Computed values

According to HSE, the (110) surface of Ba2PtO3 (space group Immm) (ending in Ba2PtO2 over O, from the bulk band edges) has an ionization potential of 3.55 eV. At the r²SCAN level, LaP3O9(110) surface (space group C222_1) (top layer LaO, then 2 O, from the bulk band edges) shows an ionization potential of 6.90 eV. According to r²SCAN+rVV10, Ag2CdGeTe2Se2(100) surface (space group C2) (top layer half a layer of Ag, then Te, from the bulk band edges) has an ionization potential of 4.96 eV. At the HSE level, La3MnGaS7(10-10) surface (space group P6_3) (top layer half a layer of Mn, then S, from the bulk band edges) shows an ionization potential of 5.39 eV. At the HSE level, the (001) surface of NbIrS4 (space group Pmn21) (ending in S over S, S, S and Nb2Ir2, from the bulk band edges) shows an ionization potential of 6.39 eV. At the HSE level, a (001)-oriented surface of bonshtedtite (Na3Fe(CO3)(PO4)) (top layer NaO, then C and O, from the bulk band edges) shows an ionization potential of 3.57 eV. According to HSE, GaMoO4(110) surface (space group I4_1md) (top layer half a layer of O, then half a layer of O, GaMo, 2 O, 2 O and GaMo, from the bulk band edges) has an ionization potential of 7.57 eV. According to r²SCAN, Mg2ZnS3(010) surface (space group Cc) (top layer MgZnS2, then Mg2S2, from the bulk band edges) has an ionization potential of 6.65 eV.